* karrooite (MgTi2O5) in Cmcm, on the r2SCAN structure: G₀W₀@r2SCAN calculated Eg 4.72 eV; vs experiment: band gap = 3.6 eV (298 K)
* Ba3Cu2RuO9 in P-3m1: DFT-HSE06 calculated Eg 0.64 eV
* FrPuF6 in R-3: DFT-HSE06 calculated Eg 3.87 eV
* Bi1 O12 Pb3 V3 in Cc, No. 9, on the r2SCAN structure: G₀W₀@HSE06 calculated Eg 4.38 eV
* Cu1 O8 Tb1 W2 in P-1, No. 2: GW (G₀W₀@r2SCAN) (remark: 4f levels left out) calculated Eg 2.74 eV
* Ta2Ru3Sn in Pmmm: DFT-HSE06 calculated Eg 0.00 eV
* As1 Cu4 K1 S4 in P21, No. 4, on the r2SCAN structure: G₀W₀@HSE06 calculated Eg 2.64 eV
* Br3 Cl2 Cs6 in C2/m, No. 12: DFT-HSE06 calculated Eg 0.66 eV